Computed values

Co2 Ni1 Si2 Ti1 (P21/m) | r2SCAN | electronic density of states near the Fermi level (within about 0.4 eV): 0.608 states/eV per atom
ScNbO4 (C2/m) | r2SCAN+rVV10 | formation energy from the elements: -3.38 eV atom⁻¹
Pd2 S1 Se1 Te2, two-dimensional crystal | vdW-DF-cx | electronic density of states near the Fermi level (within about 0.4 eV): 0.454 states/eV per atom
Cd1 S6 Zn5 (Cm) | HSE06 | calculated maximum gap around the Fermi energy: 2.999 eV | calculated E_LUMO − E_HOMO: 2.999 eV
Ga1 Nb1 O5 Sr1 (C2/c) | mBJ | effective mass of electrons: 1.25 m0
Ga1 N1 O2 Zn2 (Cmc21), Cd_Ga defect, site fraction 1/6 | r2SCAN | M_tot per cell: 1 μ_B | maximum site-projected spin moment: 0.315 μ_B
(100)-oriented Fe2 Ir1 Rh6 surface (C2/m), film 12.4 angstroms in thickness | r2SCAN (remark: doubtful: it includes the strain energy of another functional's geometry) | surface energy γ: 2.32 J/m2
In1 Pd1 (Pm-3m), Fe_Pd defect, site fraction 1/16 | MS-B86bl (remark: doubtful: it includes the strain energy of another functional's geometry) | energy of substitution: 1.48 eV
Ca3 Li4 N6 Si2 (C2/m), neutral V_Ca defect (12-fold site), simulation box of 30 atoms | r2SCAN | M_tot per cell: 2 μ_B | maximum site-projected spin moment: 0.214 μ_B
Ge1 Si2 Ti5 (Ama2), neutral V_Ge defect, 32 atoms per supercell, pure elements as reference | PET-OMat-S (machine-learned potential) | E_form: 3.57 eV
Cu3ZnAl2 (Imma), neutral Zn-on-Cu antisite (14-fold site), 24-atom cell, from the pure elements | PBEsol | E_form: 0.88 eV
In1 Pt3 (P63/mmc) | PBEsol | electronic density of states near the Fermi level (within about 0.2 eV): 0.829 states/eV per atom
Al1 Ni7 (I4/mmm) | PBEsol | vt (polycrystal): 3.429 km s⁻¹ | Debye characteristic temperature from elastic data: 518.7 K
Ag4 Al3 Ca2 Zn1 (P-4m2) | PBEsol | electronic density of states near the Fermi level (within about 0.4 eV): 0.473 states/eV per atom
Cl2 Pd1 Se6 (P21/c), P_Se defect (site 1 of 3), site fraction 1/24 | rVV10 | calculated maximum gap around the Fermi energy: 0.379 eV | calculated E_LUMO − E_HOMO: 0.379 eV
Nb2CuCS2 (P3m1), neutral S interstitial, 24-atom cell, from the pure elements | r2SCAN | E_form: 2.95 eV